(101) surface of α-cristobalite SiO₂ bearing 2.4 trimethylsiloxy and 2.4 OH groups per square nanometer, C atom (in C7H6O; bonded to H, O and C, and to C of the surface) of reacted benzaldehyde (turned into C8H9O (with CH3 from the slab, on Si)), areal coverage of 0.61 per square nanometer by r2SCAN ΔSCF on r2SCAN+rVV10 geometries (remark: not checked against measurements; one of several forms of this termination; other products may be lower) => core-level C 1s binding-energy shift (relative to C bonded to H, O and C in gaseous benzaldehyde) -1.69 eV, initial-state part of the C 1s shift (relative to C bonded to H, O and C in gaseous benzaldehyde) -0.75 eV, final-state (screening) part of the C 1s shift (relative to C bonded to H, O and C in gaseous benzaldehyde) -0.94 eV